compound & symmetry & case & theory & remark & result \\
\hline
gray tin (tin) & - & substitutional Ti, 1 in 32 & BEEF-vdW & - & near-Fermi-level density of states (DOS, window half-width ≈ 0.4 eV) 0.257 states/eV per atom \\
Pt$_3$Bi$_4$Te$_2$ & P31m & - & PET-OMat-S (machine-learned potential) & - & ΔE$_f$ -0.3 eV/atom \\
ordered AlAs$_{0.8}$Sb$_{0.2}$ & C2/m & - & HSE06 & - & near-Fermi-level density of states (DOS, window half-width ≈ 0.4 eV) 0.246 states/eV per atom \\
Fe$_5$Ni$_6$Ge & - & (001) film, about 10 Å thick (on the ordered crystal's own axes) & LDA & - & work function Φ 4.6 eV \\
Sr$_2$PdNi$_3$Ge$_4$ & C222 & As-for-Ge substitution (site 1 of 3), 1 in 12 & r2SCAN & - & substitutional energy -0.5 eV \\
CoPt$_2$ & I4/mmm & - & HSE06 & - & near-Fermi-level density of states (DOS, window half-width ≈ 0.2 eV) 0.330 states/eV per atom; degree of spin polarisation around E$_F$ -11.18 %; largest on-site spin moment 2.404 Bohr magnetons \\
Au$_4$Sn$_2$Sb & P2$_1$/m & Ga-for-Au substitution (7-fold site), 1 in 16 & OFR2 & - & near-Fermi-level density of states (DOS, window half-width ≈ 0.4 eV) 0.444 states/eV per atom \\
SrAu2SiSe4 & I222 & (010) surface, 7.7 Å film & HISS & - & computed smallest direct gap 2.798 eV \\
WNbVCrC3 & Pm & - & HSE06 & - & near-Fermi-level density of states (DOS, window half-width ≈ 0.4 eV) 0.396 states/eV per atom \\
ScAgSe$_2$ & P2$_1$2$_1$2$_1$ & - & r2SCAN & - & volume 22 Å^3/atom \\
Ta4MoSi3C8 & P3m1 & neutral Si vacancy (site 2 of 3), 48-atom cell & r2SCAN & - & average outward displacement of the defect's nearest neighbors 0.397 angstrom; greatest distance moved by any host atom 0.443 angstrom \\
MgTeMoO$_6$ & P2$_1$2$_1$2 & sheet, 2 layers & r2SCAN+rVV10 & doubtful & directionally averaged hole effective mass (harmonic mean) 3.033 m_e \\
Al$_3$Ga$_5$P$_2$Sb$_6$ & Pm & - & r2SCAN & doubtful: the gap is so narrow that the bands may be crossed or inverted & computed energy band gap 0.0 eV \\
Zr$_4$CN$_3$(110) slab & P4/mmm & 11.5 Å film & LDA & doubtful: it includes the strain energy of another functional's geometry & surface energy per unit area 1.9 J/m^2 \\
HfPt3Se8 & C2/m & - & HSE06+D3 & - & computed energy band gap 0.8 eV \\
Bi2Sb4Se3Te6 & Cm & sheet, 1 layer & r2SCAN+D3(BJ) & - & mean distance to the closest neighbouring atom 2.989 angstrom; out-of-plane distance between the outermost atoms 7.158 angstrom; lattice parameter a 4.218 angstrom; lattice parameter b 21.95 angstrom \\